We ran rev-vdW-DF2//r2SCAN+rVV10 on the reaction Cl* + aniline → NHPh* + HCl on Si(100)-(2×1), with one Cl on each dimer atom (1.18 nm² cell) (remark: r2SCAN+rVV10 missed its lab check on barriers; the saddle may be that of another motion) and found that its surface reaction barrier starting from the adsorbed state is 0.84 eV and its E$_{TS}$ relative to the separated reactants is 0.49 eV.

When the reaction H2S → SH* + H* (dissociative adsorption) on bare siloxane-terminated α-quartz SiO$_2$(0001) (1.44 nm² supercell) is calculated with rev-vdW-DF2//r2SCAN+rVV10 (remark: r2SCAN+rVV10 missed its lab check on barriers; may be largely strain; the products lie above the transition state; the saddle covers only part of the step; the saddle may be that of another motion), the E$_{act}$ (adsorbed reactants → TS) is 2.13 eV and the TS energy relative to isolated reactants is 1.96 eV.

We ran HSE06-D3(BJ)//r2SCAN+rVV10 on the reaction N-H* + MoF6 → N-MoF5* + HF (first ligand exchange) on β-Si$_3$N$_4$(0001) with 6.0 surface NH$_2$ and 6.0 surface NH species per square nanometre (1.50 nm² surface cell) (remark: r2SCAN+rVV10 missed its lab check on barriers; a lower path may exist) and found that its barrier height referenced to the adsorbed state is 1.17 eV, its E$_{TS}$ relative to separated reactants is 0.12 eV and its overall barrier height, largest energy difference between any state and a later, higher one, counting desorption is 1.17 eV.